Calculated properties

Calculations on thermally activated ALD of Ir on the (211) face of iridium by dosing bis(ethene)(cyclopentadienyl)iridium and then NH3 (doses: 10 Pa for 2 s then 100 Pa for 10 s, with 5 s purges) with a mean-field microkinetic model on optB88-vdW//rev-vdW-DF2 (worse than guessing on published processes) (remark: this model missed its lab check; every site acts as a step edge in the model; the precursor already loosens a ligand as it lands; the model has no sink for the precursor's carbon, so any that stays limits growth; no growth of Ir, with solid C favoured; that may be false, as this functional puts deposition too far uphill; not yet steady) yield a net Ir gain per ALD cycle at a substrate temperature of 100 °C of 0.096 atoms/nm² and a net Ir gain per ALD cycle at a substrate temperature of 200 °C of 0.029 atoms/nm².
Calculations on thermally driven atomic layer deposition of IrSi on the Si termination of IrSi(011) (unit cell with b < a < c) by alternating exposure to [Ir(acac)(CO)2] and then SiH3N(CH3)2 (doses: 10 Pa for 2 s then 100 Pa for 10 s, with 5 s purges, acac: acetylacetonate) with a mean-field microkinetic model on rev-vdW-DF2 (worse than guessing on published processes) (remark: this model missed its lab check; growth from the precursor alone may be false; the precursor already loosens a ligand as it lands; the model has no sink for the precursor's carbon, so any that stays limits growth; saturation is unsure, as dense layers rebuild the surface; self-limited growth, off the film's composition, with solid SiC favoured) yield a net Ir gain per ALD cycle at a substrate temperature of 300 °C of 6.0 atoms/nm² and a net Si gain per ALD cycle at a substrate temperature of 300 °C of 10 atoms/nm².